Relaxed structures from a DFT study of these cases:
- an O vacancy with added N near the interface of amorphous ZrO2 on amorphous SiO2
- an O vacancy near the interface of amorphous ZrO2 on amorphous SiO2

They can include metastable forms and reference structures, such as a clean host or a free molecule. Learned potentials proposed many of the starting structures, and made any amorphous part.

A periodic cell (NO149Si35Zr40, charge +2, net moment 1 μB), relaxed in r2SCAN:
225
Lattice="11 0 0 0 11 0 0 0 24.5741" pbc="T T T"
Zr 8.023 7.364 0.028
Si 7.971 2.325 0.187
O 7.005 3.655 0.158
Zr 3.223 10.737 0.227
O 0.65 8.642 0.436
O 1.168 3.256 0.534
Zr 4.308 7.574 0.857
O 7.018 1.204 0.953
O 9.297 2.757 1.051
Zr 10.615 4.655 1.1
O 6.224 8.01 1.245
O 1.535 0.242 1.301
O 8.725 5.768 1.28
Zr 10.734 10.28 1.254
O 8.98 8.657 1.43
Zr 7.231 10.031 1.521
O 3.941 0.82 1.871
Zr 2.228 2.122 2.046
O 3.302 9.196 1.963
O 9.039 0.106 2.061
O 0.563 5.963 2.318
O 4.175 3.296 2.425
O 3.419 6.655 2.461
Zr 5.664 1.9 2.657
Zr 7.812 4.957 2.911
O 0.23 1.653 3.002
O 7.378 2.961 2.98
O 0.202 9.104 2.978
O 5.805 10.753 2.979
Zr 9.258 1.901 3.132
O 9.767 4.163 3.185
Zr 1.697 7.679 3.24
O 1.715 3.64 3.385
O 7.542 9.149 3.39
O 5.89 5.407 3.522
Zr 9.349 8.286 3.5
Zr 3.865 4.964 3.596
Zr 3.716 10.431 3.555
O 2.613 1.059 3.982
O 8.246 6.567 4.117
Zr 0.306 5.061 4.339
O 8.227 0.598 4.47
O 2.174 6.005 4.629
O 10.917 7.165 4.567
O 2.778 8.746 4.589
O 5.45 1.653 4.662
Zr 6.714 10.14 4.949
Zr 1.111 2.067 4.959
O 9.953 2.397 5.261
O 3.832 3.814 5.317
O 4.685 10.195 5.343
O 0.279 0.189 5.526
O 7.429 4.335 5.497
Zr 6.579 6.198 5.506
O 9.192 9.017 5.474
O 4.495 6.27 5.608
O 6.195 8.2 5.556
O 1.204 3.893 5.86
O 10.07 5.298 5.994
Zr 9.262 0.43 6.194
Zr 4.214 8.303 6.22
Zr 4.472 2.145 6.3
Zr 9.917 7.338 6.431
Zr 8.917 3.708 6.575
Zr 2.752 5.178 6.59
O 2.341 1.487 6.682
O 7.377 10.656 6.851
O 8.032 6.668 7.058
Zr 1.218 10.5 7.14
O 0.415 8.475 7.207
O 8.421 1.88 7.322
O 2.821 9.354 7.436
O 5.919 2.811 7.619
O 4.734 0.604 7.773
O 1.08 5.792 7.831
O 3.359 6.829 7.771
O 3.428 3.734 7.897
O 10.385 10.909 7.963
O 5.122 8.717 8.091
O 5.796 5.707 8.32
Zr 6.782 0.966 8.386
O 0.366 3.038 8.454
O 8.997 4.295 8.57
Zr 2.136 2.262 8.693
Zr 1.646 7.662 8.665
O 2.043 0.249 8.954
Zr 7.803 6.047 9.04
Zr 4.004 10.247 9.095
O 9.828 6.723 9.211
Zr 5.205 3.859 9.32
Zr 10.997 4.768 9.35
Zr 4.876 7.262 9.446
O 6.107 10.47 9.696
O 8.524 1.022 9.761
O 3.162 8.407 9.844
O 3.726 2.281 9.929
O 6.897 7.617 9.885
O 0.445 9.066 9.892
Zr 10.249 10.834 9.962
O 6.215 2.205 10.177
O 7 4.576 10.25
O 1.104 6.462 10.363
Zr 8.187 2.918 10.588
N 3.944 5.328 10.708
O 1.469 3.971 10.832
O 9.114 9.326 10.86
O 0.181 1.206 10.971
O 9.921 3.954 11.035
Zr 10.402 7.661 10.953
Zr 7.07 9.394 11.086
O 4.391 4.288 11.427
O 5.088 8.495 11.369
O 3.97 10.843 11.431
Zr 4.281 1.882 11.792
O 8.803 6.625 11.767
Zr 0.26 2.813 12.119
Zr 2.063 5.612 12.088
Si 4.194 9.468 12.316
O 7.302 10.894 12.33
O 8.296 2.324 12.473
O 2.467 2.11 12.657
O 0.559 7.052 12.69
O 2.837 8.867 12.957
O 5.75 1.88 13.081
O 7.157 8.152 13.051
Si 7.26 1.269 13.174
Si 8.288 6.965 13.242
O 0.941 4.424 13.496
O 3.317 6.172 13.522
O 5.163 9.77 13.609
O 0.287 1.908 13.926
Si 1.837 1.539 14.084
O 7.69 5.765 14.127
O 9.48 7.717 14.058
O 2.059 10.972 14.138
Si 0.055 7.416 14.221
Si 6.189 8.711 14.295
Si 2.224 9.416 14.377
O 7.663 0.985 14.707
O 0.793 8.756 14.668
O 9.618 4.198 14.803
Si 4.301 6.177 14.8
O 5.406 7.386 14.751
O 4.976 4.699 14.909
Si 0.191 4.601 14.977
O 2.702 2.241 15.222
O 0.34 6.203 15.225
O 7.201 9.439 15.318
Si 8.267 4.895 15.385
O 3.178 9.169 15.639
Si 7.833 10.869 15.847
O 7.156 3.863 15.953
Si 5.549 3.895 16.212
O 3.548 6.396 16.225
O 0.715 3.88 16.306
O 4.969 2.393 16.413
O 9.378 10.86 16.352
Si 3.435 1.934 16.634
O 8.683 5.896 16.59
O 3.224 0.4 17.034
O 0.424 1.345 17.124
Si 3.473 9.819 17.09
O 7.021 0.245 17.187
O 5.021 9.652 17.415
Si 0.992 2.835 17.521
O 5.016 4.674 17.545
Si 10.084 0.57 17.638
Si 4.301 6.133 17.642
O 2.598 2.79 17.728
O 5.546 7.132 17.861
Si 8.94 5.776 18.184
O 2.624 9.046 18.213
Si 6.266 10.261 18.203
O 9.198 1.705 18.411
O 8.876 4.236 18.62
O 10.312 6.519 18.592
O 7.144 8.981 18.681
O 3.24 6.469 18.814
O 10.352 10.449 18.776
O 0.271 3.258 18.906
O 7.801 6.475 19.044
Si 6.594 7.496 19.025
Si 9.697 3.011 19.24
Si 2.672 7.905 19.363
O 5.892 0.104 19.526
O 1.198 7.711 19.901
Si 10.689 7.212 20.006
Si 9.804 10.124 20.27
O 9.801 8.515 20.407
O 5.948 7.34 20.494
O 3.599 8.424 20.606
O 8.322 10.695 20.578
Si 6.871 0.37 20.781
O 9.455 2.859 20.84
O 7.014 1.959 20.99
O 10.514 6.107 21.196
O 10.793 10.862 21.333
Si 4.677 7.555 21.452
Si 8.154 2.767 21.799
O 3.935 6.191 21.901
O 6.143 10.76 22.09
O 7.617 4.234 22.209
O 1.025 7.487 22.714
Si 0.328 0.313 22.775
O 0.907 1.844 22.764
Si 10.674 6.534 22.752
O 5.29 8.346 22.755
O 2.502 4.073 22.932
O 5.09 4.125 23.014
Si 3.785 5.085 23.087
O 1.623 10.267 23.112
O 8.4 1.988 23.225
O 9.399 7.386 23.232
Si 6.054 9.692 23.264
Si 6.586 4.56 23.422
Si 1.891 2.769 23.676
Si 1.512 8.662 23.671
O 10.819 5.327 23.833
O 6.681 6.099 23.831
O 10.336 0.034 23.998
O 7.478 9.377 23.981
O 3.083 8.637 24.081
O 3.018 1.768 24.301
O 3.78 5.901 24.48
O 5.216 10.261 24.551

A periodic cell (NO149Si35Zr40, charge +3), relaxed in r2SCAN:
225
Lattice="11 0 0 0 11 0 0 0 24.5741" pbc="T T T"
Si 7.998 2.322 0.191
O 7.05 3.68 0.235
Zr 3.223 10.741 0.191
O 0.631 8.638 0.368
O 1.2 3.247 0.51
Zr 4.332 7.588 0.814
O 7.032 1.2 0.938
O 9.336 2.749 1.032
Zr 10.678 4.67 1.053
O 8.807 5.773 1.169
O 6.248 8.024 1.231
Zr 10.745 10.272 1.201
O 1.549 0.24 1.285
O 8.998 8.651 1.387
Zr 7.246 10.017 1.496
O 3.948 0.815 1.847
O 3.295 9.174 1.95
O 9.069 0.108 2.036
Zr 2.248 2.123 2.026
O 0.609 5.975 2.296
O 4.196 3.288 2.39
O 3.465 6.643 2.445
Zr 5.69 1.893 2.588
Zr 7.838 4.922 2.73
O 0.232 9.085 2.928
O 5.812 10.728 2.942
O 0.277 1.663 3
O 7.418 2.942 2.963
Zr 9.295 1.894 3.11
O 9.787 4.18 3.136
Zr 1.737 7.673 3.197
O 1.75 3.652 3.374
O 5.931 5.362 3.437
Zr 9.386 8.269 3.448
O 7.587 9.156 3.362
Zr 3.735 10.428 3.527
Zr 3.889 4.954 3.571
O 2.68 1.085 3.999
O 8.263 6.525 3.979
Zr 0.32 5.068 4.314
O 8.265 0.589 4.45
O 10.937 7.164 4.543
O 5.542 1.633 4.592
O 2.201 5.999 4.627
O 2.817 8.743 4.562
Zr 1.142 2.076 4.944
Zr 6.728 10.147 4.9
O 9.977 2.401 5.237
O 3.84 3.759 5.3
Zr 6.629 6.2 5.345
O 4.692 10.252 5.346
O 9.211 8.99 5.438
O 0.307 0.184 5.508
O 6.182 8.208 5.469
O 7.391 4.338 5.574
O 4.549 6.218 5.551
O 1.215 3.897 5.866
O 10.079 5.308 5.963
Zr 9.294 0.424 6.17
Zr 4.493 2.054 6.178
Zr 4.218 8.284 6.16
Zr 9.925 7.348 6.404
Zr 8.933 3.706 6.548
Zr 2.788 5.156 6.564
O 2.354 1.47 6.675
O 7.401 10.63 6.81
O 8.021 6.657 7.033
Zr 1.232 10.508 7.132
O 0.431 8.446 7.211
O 8.478 1.86 7.326
O 2.837 9.371 7.396
O 5.999 2.742 7.477
O 3.369 6.859 7.683
O 4.703 0.684 7.837
O 3.526 3.723 7.895
O 1.151 5.743 7.904
O 5.146 8.743 8.005
O 10.417 10.905 7.956
Zr 6.836 0.888 8.358
O 5.742 5.662 8.432
O 9.105 4.29 8.533
O 0.518 3.016 8.598
Zr 2.264 2.244 8.678
Zr 1.661 7.648 8.675
O 2.08 0.251 8.988
Zr 7.843 6.019 9.001
Zr 4.005 10.216 9.042
Zr 5.352 3.709 9.14
O 9.825 6.707 9.245
Zr 0.056 4.779 9.415
Zr 4.939 7.309 9.38
O 8.554 0.938 9.737
O 6.098 10.407 9.697
O 6.956 7.614 9.847
O 3.188 8.414 9.803
O 0.45 9.065 9.89
O 6.309 2.142 10.037
Zr 10.303 10.835 9.972
O 3.769 2.47 10.101
O 7.086 4.489 10.173
O 1.083 6.516 10.425
Zr 8.275 2.853 10.539
N 3.782 5.75 10.883
O 9.122 9.365 10.9
O 0.142 1.236 11.03
O 1.481 4.095 11.015
Zr 10.367 7.684 10.967
O 9.935 3.951 11.055
O 4.362 4.693 11.113
Zr 7.078 9.363 11.11
O 5.085 8.374 11.382
O 3.896 10.695 11.395
Zr 4.184 1.654 11.85
O 8.793 6.671 11.839
Zr 0.272 2.841 12.187
Zr 1.913 5.727 12.274
Si 4.143 9.324 12.3
O 7.191 10.906 12.319
O 8.257 2.312 12.436
O 2.45 2.115 12.716
O 0.426 7.119 12.78
O 5.697 1.945 13.025
O 2.775 8.764 12.967
Si 7.199 1.295 13.146
O 7.106 8.149 13.085
Si 8.241 6.971 13.31
O 0.861 4.443 13.616
O 3.275 6.151 13.646
O 5.082 9.723 13.588
O 0.267 1.863 13.961
Si 1.811 1.506 14.139
O 7.645 5.736 14.15
O 2.124 10.948 14.079
O 9.371 7.738 14.2
Si 10.948 7.478 14.33
Si 6.138 8.719 14.324
Si 2.193 9.391 14.387
O 7.584 1.031 14.683
O 0.726 8.82 14.707
O 5.379 7.393 14.816
O 9.577 4.211 14.931
Si 4.28 6.178 14.908
O 4.952 4.701 14.998
Si 0.137 4.647 15.097
O 2.659 2.204 15.285
O 0.285 6.258 15.312
O 7.15 9.497 15.302
Si 8.202 4.906 15.448
O 3.132 9.138 15.653
Si 7.794 10.922 15.828
O 7.121 3.848 16.02
Si 5.519 3.88 16.294
O 3.537 6.398 16.332
O 9.345 10.922 16.308
O 0.714 3.926 16.398
O 4.933 2.377 16.465
O 8.567 5.954 16.628
Si 3.405 1.905 16.695
O 3.201 0.364 17.069
O 0.394 1.366 17.136
Si 3.482 9.787 17.099
O 7.006 0.288 17.183
O 5.048 9.643 17.34
Si 10.039 0.596 17.623
Si 0.974 2.837 17.581
O 5 4.652 17.635
Si 4.296 6.114 17.743
O 2.577 2.761 17.792
O 5.537 7.121 17.939
Si 8.902 5.807 18.207
Si 6.265 10.265 18.171
O 2.697 9.013 18.257
O 9.159 1.726 18.406
O 8.873 4.259 18.608
O 10.286 6.557 18.559
O 7.165 8.995 18.636
O 10.284 10.451 18.742
O 3.243 6.443 18.922
O 0.247 3.241 18.966
O 7.798 6.489 19.13
Si 6.609 7.533 19.062
Si 9.659 3.023 19.249
Si 2.674 7.895 19.425
O 5.858 0.082 19.501
O 1.169 7.756 19.879
Si 10.668 7.236 19.978
Si 9.765 10.134 20.248
O 9.77 8.526 20.401
O 5.974 7.474 20.541
O 8.285 10.703 20.58
O 3.556 8.401 20.705
Si 6.822 0.355 20.769
O 9.383 2.87 20.841
O 6.944 1.943 21.01
O 10.524 6.105 21.149
O 10.77 10.88 21.293
Si 4.69 7.552 21.496
Si 8.089 2.762 21.8
O 4.032 6.13 21.888
O 6.08 10.71 22.057
O 7.562 4.226 22.241
Si 0.323 0.323 22.73
O 0.908 1.851 22.729
Si 10.711 6.521 22.703
O 1.054 7.483 22.66
O 5.283 8.302 22.839
O 2.51 4.066 22.9
O 5.077 4.079 23.141
Si 3.79 5.067 23.097
O 1.617 10.275 23.064
O 8.364 1.986 23.222
O 9.424 7.359 23.187
Si 6.046 9.681 23.265
Si 6.574 4.553 23.484
Si 1.905 2.759 23.637
Si 1.515 8.67 23.616
O 10.886 5.32 23.784
O 6.657 6.094 23.885
O 7.492 9.392 23.948
O 10.339 0.052 23.964
O 3.077 8.662 24.061
O 3.031 1.754 24.256
O 3.728 5.93 24.461
Zr 8.048 7.381 24.542
O 5.226 10.258 24.56

A periodic cell (NO149Si35Zr40, charge +3, net moment 2 μB), relaxed in r2SCAN:
225
Lattice="11 0 0 0 11 0 0 0 24.5741" pbc="T T T"
O 5.226 10.254 0.001
Si 7.974 2.334 0.188
O 7.047 3.714 0.235
Zr 3.222 10.739 0.203
O 0.625 8.649 0.374
O 1.192 3.242 0.504
Zr 4.328 7.591 0.827
O 7.007 1.222 0.944
O 9.31 2.76 1.032
Zr 10.682 4.672 1.039
O 8.821 5.787 1.117
O 6.246 8.022 1.23
Zr 10.733 10.285 1.208
O 1.542 0.24 1.283
O 8.987 8.662 1.382
Zr 7.227 10.023 1.5
O 3.947 0.812 1.857
O 9.044 0.112 2.035
Zr 2.24 2.118 2.023
O 3.291 9.183 1.961
O 0.597 5.983 2.286
O 4.178 3.284 2.385
O 3.446 6.658 2.448
Zr 5.672 1.897 2.623
Zr 7.816 4.92 2.639
O 0.211 9.097 2.931
O 0.25 1.661 2.989
O 7.399 2.954 2.981
O 5.81 10.743 2.97
Zr 9.274 1.899 3.107
O 9.759 4.193 3.107
Zr 1.719 7.685 3.201
O 1.726 3.653 3.358
O 5.918 5.347 3.407
Zr 9.367 8.264 3.436
O 7.565 9.146 3.36
Zr 3.725 10.431 3.542
Zr 3.866 4.956 3.552
O 8.236 6.498 3.921
O 2.638 1.071 3.974
Zr 0.293 5.071 4.292
O 8.239 0.589 4.459
O 10.918 7.172 4.532
O 5.494 1.657 4.632
O 2.174 6.001 4.616
O 2.797 8.744 4.573
Zr 1.125 2.076 4.935
Zr 6.724 10.13 4.916
O 9.953 2.404 5.22
O 3.811 3.771 5.266
Zr 6.616 6.193 5.294
O 4.692 10.225 5.35
O 9.178 8.985 5.43
O 0.287 0.194 5.516
O 4.531 6.222 5.52
O 6.179 8.197 5.493
O 7.294 4.344 5.695
O 1.185 3.9 5.853
O 10.032 5.317 5.91
Zr 9.278 0.445 6.174
Zr 4.484 2.122 6.238
Zr 4.213 8.272 6.164
Zr 9.913 7.351 6.398
Zr 8.911 3.714 6.543
Zr 2.761 5.16 6.539
O 2.36 1.47 6.652
O 7.375 10.654 6.841
O 8.01 6.694 7.013
Zr 1.222 10.507 7.132
O 0.42 8.459 7.202
O 8.472 1.872 7.336
O 2.828 9.363 7.406
O 6.002 2.741 7.606
O 3.348 6.849 7.672
O 3.537 3.695 7.817
O 4.683 0.689 7.86
O 1.115 5.75 7.88
O 5.137 8.724 8.028
O 10.4 10.915 7.957
Zr 6.823 0.891 8.382
O 9.142 4.366 8.463
O 5.713 5.671 8.459
O 0.513 3.025 8.585
Zr 2.254 2.247 8.667
Zr 1.649 7.643 8.661
O 2.076 0.252 8.975
Zr 7.828 6.026 8.954
Zr 3.994 10.202 9.044
Zr 5.288 3.737 9.205
O 9.805 6.731 9.251
Zr 0.026 4.782 9.397
Zr 4.931 7.309 9.414
O 6.108 10.407 9.685
O 8.503 0.975 9.771
O 3.174 8.384 9.816
O 6.955 7.607 9.861
O 0.44 9.077 9.881
Zr 10.286 10.828 9.967
O 3.67 2.609 10.096
O 7.115 4.437 10.094
O 6.139 2.124 10.258
O 1.073 6.518 10.412
Zr 8.205 2.818 10.663
N 3.962 5.587 10.874
O 9.117 9.373 10.911
O 0.156 1.194 11.024
O 9.919 3.865 11.025
O 1.468 4.109 11.004
Zr 10.363 7.689 10.967
Zr 7.074 9.371 11.116
O 4.728 4.769 11.406
O 5.1 8.418 11.373
O 3.926 10.721 11.376
Zr 4.345 1.683 11.75
O 8.812 6.658 11.849
Zr 0.331 2.817 12.15
Zr 1.911 5.715 12.243
Si 4.159 9.358 12.3
O 7.16 10.924 12.326
O 2.557 2.112 12.644
O 8.205 2.325 12.551
O 0.447 7.116 12.77
O 2.796 8.77 12.949
O 7.122 8.153 13.086
Si 7.162 1.272 13.23
O 5.665 1.92 13.153
Si 8.258 6.976 13.315
O 0.855 4.469 13.574
O 3.263 6.12 13.625
O 5.096 9.723 13.599
O 0.374 1.878 13.922
Si 1.928 1.522 14.07
O 2.184 10.953 14.066
O 7.658 5.746 14.156
O 9.396 7.748 14.191
Si 10.973 7.482 14.321
Si 6.136 8.697 14.326
Si 2.222 9.397 14.372
O 7.59 0.967 14.74
O 0.752 8.827 14.687
O 5.37 7.365 14.782
O 9.59 4.211 14.916
Si 4.274 6.149 14.884
O 4.957 4.678 14.988
Si 0.149 4.647 15.075
O 2.737 2.225 15.241
O 0.302 6.257 15.3
O 7.142 9.44 15.339
Si 8.218 4.905 15.445
O 3.156 9.122 15.64
Si 7.801 10.855 15.875
O 7.136 3.85 16.016
Si 5.532 3.87 16.288
O 3.537 6.381 16.311
O 9.357 10.865 16.337
O 0.734 3.907 16.36
O 4.973 2.361 16.482
O 8.592 5.95 16.624
Si 3.436 1.9 16.667
O 3.21 0.359 17.028
O 0.4 1.349 17.12
Si 3.479 9.781 17.086
O 7.022 0.239 17.227
O 5.034 9.627 17.382
Si 10.056 0.577 17.63
Si 0.988 2.821 17.551
O 4.999 4.644 17.623
Si 4.294 6.105 17.724
O 2.591 2.747 17.758
O 5.541 7.104 17.928
Si 8.919 5.799 18.202
O 2.661 9.015 18.229
Si 6.253 10.239 18.214
O 9.177 1.713 18.408
O 8.899 4.249 18.599
O 10.295 6.562 18.558
O 7.147 8.97 18.689
O 10.305 10.446 18.762
O 0.268 3.231 18.941
O 3.235 6.447 18.896
O 7.803 6.463 19.123
Si 6.602 7.493 19.071
Si 9.684 3.014 19.241
Si 2.671 7.9 19.4
O 5.85 0.075 19.532
O 1.175 7.76 19.887
Si 10.675 7.239 19.977
Si 9.768 10.131 20.261
O 9.771 8.522 20.409
O 5.965 7.392 20.546
O 8.288 10.705 20.59
O 3.578 8.416 20.66
Si 6.83 0.373 20.78
O 9.409 2.872 20.838
O 6.966 1.966 20.987
O 10.537 6.104 21.145
O 10.772 10.873 21.307
Si 4.678 7.556 21.484
Si 8.108 2.775 21.791
O 3.982 6.163 21.91
O 6.091 10.768 22.089
O 7.591 4.242 22.237
Si 0.329 0.325 22.737
O 0.92 1.851 22.724
Si 10.725 6.523 22.696
O 1.065 7.489 22.664
O 5.28 8.338 22.805
O 2.52 4.066 22.911
O 5.094 4.104 23.102
Si 3.794 5.076 23.103
O 1.623 10.277 23.074
O 8.348 1.997 23.221
O 9.441 7.368 23.175
Si 6.043 9.703 23.264
Si 6.586 4.578 23.464
Si 1.91 2.758 23.639
Si 1.515 8.673 23.626
O 10.902 5.32 23.772
O 6.664 6.12 23.858
O 7.489 9.408 23.945
O 10.342 0.067 23.97
O 3.077 8.656 24.072
O 3.033 1.754 24.268
O 3.756 5.915 24.483
Zr 8.056 7.405 24.515

A periodic cell (NO149Si35Zr40, charge +1), relaxed in r2SCAN:
225
Lattice="11 0 0 0 11 0 0 0 24.5741" pbc="T T T"
O 6.995 3.636 0.123
Zr 8.022 7.345 0.079
Si 7.97 2.32 0.193
Zr 3.232 10.735 0.258
O 0.664 8.645 0.473
O 1.161 3.26 0.551
Zr 4.301 7.567 0.889
O 7.021 1.198 0.958
O 9.288 2.754 1.068
Zr 10.586 4.646 1.141
O 1.535 0.243 1.314
O 6.218 7.998 1.253
Zr 10.736 10.282 1.296
O 8.688 5.762 1.362
O 8.983 8.655 1.458
Zr 7.234 10.034 1.539
O 3.94 0.824 1.896
O 3.322 9.211 1.977
O 9.029 0.1 2.079
Zr 2.217 2.121 2.073
O 0.541 5.958 2.338
O 4.164 3.304 2.45
O 3.404 6.655 2.475
Zr 5.652 1.903 2.701
O 0.21 1.627 3.011
O 7.365 2.964 2.998
Zr 7.803 4.969 3.043
O 0.196 9.104 3.009
O 5.811 10.751 2.999
Zr 9.245 1.897 3.153
O 9.768 4.143 3.219
Zr 1.69 7.681 3.281
O 1.687 3.628 3.392
O 7.529 9.129 3.402
Zr 9.34 8.28 3.541
Zr 3.867 4.968 3.63
O 5.875 5.425 3.591
Zr 3.72 10.434 3.587
O 2.59 1.048 4.001
O 8.26 6.585 4.212
Zr 0.303 5.058 4.361
O 8.211 0.589 4.485
O 2.174 6.003 4.638
O 10.925 7.166 4.601
O 2.774 8.752 4.604
O 5.377 1.653 4.68
Zr 1.092 2.055 4.989
Zr 6.717 10.111 4.973
O 9.941 2.378 5.276
O 3.817 3.824 5.334
O 4.694 10.173 5.363
O 0.265 0.176 5.546
O 7.473 4.342 5.465
O 9.185 9.028 5.498
O 6.2 8.175 5.59
Zr 6.556 6.182 5.651
O 4.472 6.276 5.673
O 1.196 3.894 5.849
O 10.058 5.285 6.019
Zr 9.253 0.402 6.207
Zr 4.218 8.309 6.285
Zr 4.395 2.138 6.35
Zr 9.927 7.325 6.468
Zr 8.925 3.69 6.597
Zr 2.734 5.175 6.62
O 2.296 1.484 6.717
O 7.372 10.638 6.867
O 8.042 6.679 7.111
O 0.391 8.507 7.227
Zr 1.23 10.547 7.177
O 8.391 1.868 7.317
O 2.792 9.35 7.461
O 5.868 2.827 7.605
O 4.732 0.578 7.766
O 1.03 5.842 7.756
O 3.349 6.808 7.83
O 3.349 3.698 7.905
O 10.376 10.915 7.985
O 5.094 8.719 8.123
O 0.3 3.066 8.307
O 5.819 5.711 8.28
Zr 6.752 0.987 8.375
O 8.932 4.271 8.598
Zr 1.633 7.675 8.657
Zr 2.05 2.305 8.859
O 2.05 0.276 8.991
Zr 7.791 6.065 9.108
Zr 4.015 10.251 9.14
O 9.835 6.712 9.192
Zr 5.164 3.891 9.332
Zr 10.972 4.755 9.282
Zr 4.818 7.217 9.526
O 6.117 10.496 9.687
O 8.515 1.025 9.762
O 3.768 2.268 9.92
O 6.845 7.618 9.912
O 3.139 8.421 9.866
O 0.443 9.045 9.917
Zr 10.213 10.813 9.969
O 6.223 2.242 10.162
O 6.966 4.601 10.295
O 1.121 6.384 10.307
Zr 8.175 2.946 10.558
O 1.462 3.805 10.638
N 3.965 5.345 10.552
O 0.192 1.213 10.902
O 9.11 9.28 10.853
O 9.927 3.983 11.008
Zr 10.438 7.618 10.963
Zr 7.069 9.41 11.065
O 5.08 8.571 11.37
O 4.01 10.933 11.447
O 4.269 4.303 11.564
O 8.771 6.585 11.691
Zr 4.285 2.045 11.825
Zr 2.265 5.496 11.909
Zr 0.217 2.804 12.084
Si 4.221 9.566 12.327
O 7.349 10.896 12.321
O 8.351 2.32 12.446
O 2.423 2.067 12.637
O 0.657 7.009 12.607
O 7.182 8.161 13.026
O 2.868 8.958 12.962
O 5.799 1.897 13.072
Si 7.302 1.274 13.153
Si 8.309 6.964 13.177
O 0.982 4.374 13.399
O 3.311 6.216 13.46
O 5.207 9.813 13.621
O 0.238 1.917 13.906
O 9.56 7.707 13.907
Si 1.787 1.531 14.066
O 7.72 5.802 14.118
Si 0.131 7.356 14.118
O 1.931 10.966 14.214
Si 6.214 8.717 14.27
Si 2.228 9.422 14.387
O 7.703 0.978 14.692
O 9.622 4.174 14.707
Si 4.294 6.198 14.729
O 5.415 7.397 14.708
O 0.846 8.67 14.666
O 4.969 4.715 14.849
Si 0.21 4.549 14.869
O 0.347 6.144 15.138
O 2.692 2.235 15.18
Si 8.302 4.887 15.338
O 7.229 9.422 15.314
O 3.204 9.21 15.64
Si 7.843 10.862 15.837
O 7.16 3.879 15.897
Si 5.551 3.919 16.149
O 0.691 3.845 16.23
O 3.55 6.415 16.165
O 4.963 2.42 16.362
O 9.378 10.842 16.375
Si 3.431 1.958 16.594
O 8.756 5.84 16.569
O 3.233 0.434 17.039
O 0.428 1.338 17.118
Si 3.462 9.85 17.099
O 7.006 0.245 17.162
Si 0.982 2.844 17.473
O 5.025 4.7 17.485
O 4.996 9.67 17.473
Si 10.095 0.562 17.646
Si 4.308 6.159 17.577
O 2.59 2.825 17.679
O 5.556 7.153 17.805
Si 8.954 5.754 18.172
O 2.586 9.071 18.202
Si 6.269 10.279 18.21
O 9.206 1.697 18.414
O 10.323 6.482 18.618
O 8.847 4.227 18.651
O 7.142 8.993 18.681
O 3.249 6.493 18.754
O 10.384 10.456 18.793
O 0.263 3.284 18.856
O 7.803 6.49 18.981
Si 6.589 7.5 18.988
Si 9.703 3.01 19.236
Si 2.672 7.912 19.335
O 5.925 0.129 19.534
O 1.216 7.675 19.907
Si 10.701 7.191 20.024
Si 9.833 10.119 20.284
O 9.825 8.508 20.406
O 5.935 7.306 20.451
O 3.612 8.429 20.567
O 8.349 10.687 20.581
Si 6.905 0.375 20.793
O 9.497 2.849 20.842
O 7.057 1.962 20.994
O 10.512 6.109 21.23
Si 4.68 7.556 21.426
O 10.812 10.85 21.357
Si 8.196 2.767 21.808
O 3.917 6.209 21.898
O 6.18 10.77 22.102
O 7.651 4.236 22.199
O 1.015 7.488 22.747
O 5.303 8.361 22.711
Si 0.338 0.306 22.806
O 0.915 1.839 22.787
Si 10.657 6.542 22.79
O 2.511 4.073 22.95
O 5.106 4.145 22.965
Si 3.794 5.092 23.082
O 1.634 10.262 23.137
O 8.434 1.988 23.233
O 9.388 7.403 23.261
Si 6.066 9.688 23.266
Si 6.602 4.559 23.401
Si 1.895 2.772 23.702
Si 1.518 8.659 23.703
O 6.705 6.095 23.816
O 10.784 5.332 23.87
O 10.344 0.021 24.023
O 7.476 9.36 24.002
O 3.092 8.625 24.098
O 3.023 1.771 24.323
O 3.809 5.896 24.481
O 5.216 10.261 24.541
